Calculated properties

r2SCAN+DMFT at 600 K with a fixed double counting gives Fe5Ni4 (I4/mmm, No. 139) a relative change in resistivity for a tenfold reduction in the assumed scattering rate of 7 %, a thermoelectric power factor S²σ of the paramagnetic phase at 600 K from DMFT of 0.0 μW/(cm K²) and a κ_el (DMFT, PM phase, T = 600 K) of 20.2 W/(m K). r2SCAN+DMFT at 600 K with J = 1.1 eV and a fixed double counting gives Zr2MnFe3 (R-3m, No. 166) (j: 1.1, double counting: fixed, bands: r2scan, kelvin: 600) a relative change in resistivity for a tenfold reduction in the assumed scattering rate of 3 %, a thermoelectric power factor S²σ of the paramagnetic phase at 600 K from DMFT of 0.1 μW/(cm K²) and a κ_el (DMFT, PM phase, T = 600 K) of 11.2 W/(m K). r2SCAN+DMFT at 600 K with a fixed double counting gives FeAlSi (Cmce, No. 64) (double counting: fixed, bands: r2scan, kelvin: 600) a relative change in resistivity for a tenfold reduction in the assumed scattering rate of 23 % and a κ_el (DMFT, PM phase, T = 600 K) of 8.3 W/(m K). r2SCAN+DMFT at 600 K with a fixed double counting gives Zr2Fe2Ni5 (C2/m) a relative change in resistivity for a tenfold reduction in the assumed scattering rate of 30 % and a κ_el (DMFT, PM phase, T = 600 K) of 16.8 W/(m K). r2SCAN+DMFT at 600 K with a fixed double counting gives Fe5Cu4 (I4/mmm) a relative change in resistivity for a tenfold reduction in the assumed scattering rate of 4 %, a thermoelectric power factor S²σ of the paramagnetic phase at 600 K from DMFT of 0.4 μW/(cm K²) and a κ_el (DMFT, PM phase, T = 600 K) of 13.4 W/(m K). r2SCAN+DMFT at 600 K with a fixed double counting gives Fe8Ga2Si (C2/m, No. 12) a relative change in resistivity for a tenfold reduction in the assumed scattering rate of 2 %, a thermoelectric power factor S²σ of the paramagnetic phase at 600 K from DMFT of 0.3 μW/(cm K²) and a κ_el (DMFT, PM phase, T = 600 K) of 10.0 W/(m K). r2SCAN+DMFT at 600 K with a fixed double counting gives TmMn6Ga2Sn4 (P6/mmm, No. 191) a relative change in resistivity for a tenfold reduction in the assumed scattering rate of 2 %, a thermoelectric power factor S²σ of the paramagnetic phase at 600 K from DMFT of 0.0 μW/(cm K²) and a κ_el (DMFT, PM phase, T = 600 K) of 6.4 W/(m K). r2SCAN+DMFT at 600 K with a fixed double counting gives TbFe2Al10 (Cmcm, No. 63) a relative change in resistivity for a tenfold reduction in the assumed scattering rate of 84 %. r2SCAN+DMFT at 600 K predicts that Ruddlesden-Popper Ca3Ru2O7 has a relative change in resistivity for a tenfold reduction in the assumed scattering rate of 13 % and a κ_el (DMFT, PM phase, T = 600 K) of 1.9 W/(m K). r2SCAN+DMFT at 600 K with a fixed double counting predicts that MnCd (Pm-3m, No. 221) has a relative change in resistivity for a tenfold reduction in the assumed scattering rate of 1 %, a thermoelectric power factor S²σ of the paramagnetic phase at 600 K from DMFT of 6.0 μW/(cm K²) and a κ_el (DMFT, PM phase, T = 600 K) of 8.7 W/(m K). r2SCAN+DMFT at 600 K predicts that NiIrO4 (Cmmm, No. 65) has a relative change in resistivity for a tenfold reduction in the assumed scattering rate of 62 %. r2SCAN+DMFT at 600 K with a fixed double counting gives ErFe4Ge2 (Pnnm, No. 58) a relative change in resistivity for a tenfold reduction in the assumed scattering rate of 1 % and a κ_el (DMFT, PM phase, T = 600 K) of 8.1 W/(m K). r2SCAN+DMFT at 600 K predicts that Sr5Ti5O13 (P4/m, No. 83) (double counting: following, bands: r2scan, kelvin: 600) has a relative change in resistivity for a tenfold reduction in the assumed scattering rate of 59 %. r2SCAN+DMFT at 600 K with J = 0.6 eV and a fixed double counting predicts that Mn6Co5Ga (Cmmm, No. 65) (j: 0.6, double counting: fixed, bands: r2scan, kelvin: 600) has a relative change in resistivity for a tenfold reduction in the assumed scattering rate of 4 %, a thermoelectric power factor S²σ of the paramagnetic phase at 600 K from DMFT of 0.1 μW/(cm K²) and a κ_el (DMFT, PM phase, T = 600 K) of 13.1 W/(m K). r2SCAN+DMFT at 600 K with J = 1.2 eV and a fixed double counting predicts that Th6Mn23-type Lu6Fe23 (j: 1.2, double counting: fixed, bands: r2scan, kelvin: 600) has a relative change in resistivity for a tenfold reduction in the assumed scattering rate of 1 %, a thermoelectric power factor S²σ of the paramagnetic phase at 600 K from DMFT of 0.0 μW/(cm K²) and a κ_el (DMFT, PM phase, T = 600 K) of 10.0 W/(m K). r2SCAN+DMFT at 600 K with a fixed double counting predicts that Mn3Ni9Ga4 (P4/mmm) has a relative change in resistivity for a tenfold reduction in the assumed scattering rate of 23 %, a thermoelectric power factor S²σ of the paramagnetic phase at 600 K from DMFT of 0.0 μW/(cm K²) and a κ_el (DMFT, PM phase, T = 600 K) of 13.6 W/(m K). r2SCAN+DMFT at 600 K with a fixed double counting predicts that Fe3Ga4 (C2/m) has a relative change in resistivity for a tenfold reduction in the assumed scattering rate of 3 %, a thermoelectric power factor S²σ of the paramagnetic phase at 600 K from DMFT of 0.0 μW/(cm K²) and an electronic contribution to the thermal conductivity at 600 K (DMFT) of 7.04 W/(m K). r2SCAN+DMFT at 600 K with a fixed double counting gives Co3Ni (P63/mmc) a relative change in resistivity for a tenfold reduction in the assumed scattering rate of 26 % and a κ_el (DMFT, PM phase, T = 600 K) of 34.5 W/(m K). r2SCAN+DMFT at 600 K with a fixed double counting predicts that monoclinic Cr3Te4 has a relative change in resistivity for a tenfold reduction in the assumed scattering rate of 6 %, a thermoelectric power factor S²σ of the paramagnetic phase at 600 K from DMFT of 0.1 μW/(cm K²) and a κ_el (DMFT, PM phase, T = 600 K) of 3.6 W/(m K). r2SCAN+DMFT at 600 K gives MgIrO4 (P21/c, No. 14) a relative change in resistivity for a tenfold reduction in the assumed scattering rate of 57 %. r2SCAN+DMFT at 600 K with a fixed double counting predicts that CaCoN (P42/mmc, No. 131) has a relative change in resistivity for a tenfold reduction in the assumed scattering rate of 30 %, a thermoelectric power factor S²σ of the paramagnetic phase at 600 K from DMFT of 0.2 μW/(cm K²) and a κ_el (DMFT, PM phase, T = 600 K) of 12.6 W/(m K). r2SCAN+DMFT at 600 K with a fixed double counting gives Fe3Zn10 (Fmm2, No. 42) a relative change in resistivity for a tenfold reduction in the assumed scattering rate of 4 % and a κ_el (DMFT, PM phase, T = 600 K) of 8.0 W/(m K). r2SCAN+DMFT at 600 K with a fixed double counting predicts that Fe5Co4Ge (R-3m) (double counting: fixed, bands: r2scan, kelvin: 600) has a relative change in resistivity for a tenfold reduction in the assumed scattering rate of 4 %, a thermoelectric power factor S²σ of the paramagnetic phase at 600 K from DMFT of 1.4 μW/(cm K²) and a κ_el (DMFT, PM phase, T = 600 K) of 12.0 W/(m K). r2SCAN+DMFT at 600 K with a fixed double counting gives MnFe5 (Amm2, No. 38) a relative change in resistivity for a tenfold reduction in the assumed scattering rate of 10 %, a thermoelectric power factor S²σ of the paramagnetic phase at 600 K from DMFT of 0.1 μW/(cm K²) and a κ_el (DMFT, PM phase, T = 600 K) of 18.3 W/(m K). r2SCAN+DMFT at 600 K with a fixed double counting gives FeCo5Ga2 (I4/mmm) a relative change in resistivity for a tenfold reduction in the assumed scattering rate of 7 %, a thermoelectric power factor S²σ of the paramagnetic phase at 600 K from DMFT of 0.0 μW/(cm K²) and a κ_el (DMFT, PM phase, T = 600 K) of 10.6 W/(m K). r2SCAN+DMFT at 600 K with a fixed double counting gives G-phase Ta6Co16Ge7 a relative change in resistivity for a tenfold reduction in the assumed scattering rate of 56 %. r2SCAN+DMFT at 600 K with a fixed double counting predicts that Co3Zn5 (Cmmm, No. 65) has a relative change in resistivity for a tenfold reduction in the assumed scattering rate of 61 %. r2SCAN+DMFT at 600 K gives cubic perovskite SrVO3 a relative change in resistivity for a tenfold reduction in the assumed scattering rate of 73 %. r2SCAN+DMFT at 600 K with a fixed double counting gives CaEr2Fe4Ge4 (Immm, No. 71) a relative change in resistivity for a tenfold reduction in the assumed scattering rate of 5 % and a κ_el (DMFT, PM phase, T = 600 K) of 6.7 W/(m K). r2SCAN+DMFT at 600 K with a fixed double counting gives Fe5Si3 (P63/mcm, No. 193) a relative change in resistivity for a tenfold reduction in the assumed scattering rate of 13 % and an electronic contribution to the thermal conductivity at 600 K (DMFT) of 7.37 W/(m K). r2SCAN+DMFT at 600 K with J = 0.35 eV and a fixed double counting predicts that Heusler Co2MnGa (Fm-3m) (j: 0.35, double counting: fixed, bands: r2scan, kelvin: 600) has a relative change in resistivity for a tenfold reduction in the assumed scattering rate of 20 %, a thermoelectric power factor S²σ of the paramagnetic phase at 600 K from DMFT of 3.5 μW/(cm K²) and a κ_el (DMFT, PM phase, T = 600 K) of 10.2 W/(m K). r2SCAN+DMFT at 600 K with a fixed double counting predicts that Co3Pt5 (Cmmm, No. 65) has a relative change in resistivity for a tenfold reduction in the assumed scattering rate of 26 % and a κ_el (DMFT, PM phase, T = 600 K) of 40.1 W/(m K).